Simulation summary

Within GGA-PBEsol, the (11-20) surface of TiNbMo2N4 (titanium niobium molybdenum nitride) in P-6m2 (thickness t = 4.3 Å) is found to have an electronic DOS in a window of about ±0.2 eV centered on the Fermi energy of 0.734 states/eV per atom. Within r²SCAN, S substituting for Se (site 1 of 3) in Cd3HgSe4 in Pmn21 (1 in 16) is found to have a ΔE_sub of -0.06 eV. Within GGA-PBEsol, intermetallic U2Pd2In in P4/mbm is found to have a magnetic moment per atom of 0.84 μB/atom. The (100) surface of Pt2Ag5 in C2/m (8.9 Å film) was studied in r²SCAN, where its WF equals 4.93 eV. The (10-10) surface of HfRhGe in P-62m (5.7 Å film) was studied in PET-OMat-S (machine-learned potential), where its γ_surf equals 2.07 J m⁻². Within GGA-PBEsol, the (001) surface of ScPtGe (scandium platinum germanide) in Pnma (thickness t = 14.8 Å) is found to have a calculated band gap of 0.00 eV. intermetallic CoAg3Al3 in R3m was studied in EAM (force field), where its atomic volume equals 16.0 Å³ per atom. A neutral Nb-on-Ti antisite (next to 6 Al, 2 Nb and 6 Ti) in intermetallic Ti3Nb2Al2 in R-3m (28-atom host supercell, chemical potentials taken from the elemental phases) was studied in GGA-PBEsol, where its ΔE_f equals 0.23 eV. Within r2SCAN+D3(BJ)-ATM, Te-site Bi (site 2 of 2) in CaIn2Te4 (calcium indium telluride) in Cccm (on 1 of 16 sublattice sites) is found to have a total magnetic moment per cell of 1 μ_B and a maximum atom-resolved spin moment of 0.353 μ_B. Within MACE-MPA-0 (machine-learned potential), Ti6ZnAs2 (titanium zinc arsenide) in P-62m is found to have a shear modulus (VRH average) of 59.66 GPa, a Young's modulus (Voigt–Reuss–Hill average) of 158.6 GPa, a c11 of 230.4 GPa, a c12 of 138.4 GPa, a c13 of 117.7 GPa and a c33 of 196.8 GPa. Within GGA-PBEsol, Co2Pd5AuNi6 in C2 is found to have an atomic volume of 12.5 Å³ per atom. A (110) film of Pd2AuBi (about 9 Å thick) was studied in HSE (remark: doubtful), where its electronic DOS in a window of about ±0.2 eV centered on the Fermi energy equals 0.354 states/eV per atom. Ag3 Ca4 Cu1 F4 Te4 in I-42m was studied in SOGGA (remark: doubtful: it includes the strain energy of another functional's geometry), where its formation energy per atom equals -1.83 eV/atom. A neutral missing Se atom (site 3 of 3) in Pb8 S5 Se3 in Pm (cell size N_atoms = 32) was studied in GGA-PBEsol, where its calculated highest occupied to lowest unoccupied eigenvalue gap equals 0.000 eV. Within r2SCAN+rVV10, Pt2 S1 Se3 Te4 Ti2 in P1 is found to have an average distance from S to its 3 nearest neighbors of 2.414 Å. Bi-site Si (site 3 of 3) in Bi3InS6 (bismuth indium sulfide) in Cm (on 1 of 9 sublattice sites) was studied in MS0 (remark: doubtful), where its total magnetic moment per cell equals 0.253 μ_B and its maximum atom-resolved spin moment equals 0.033 μ_B.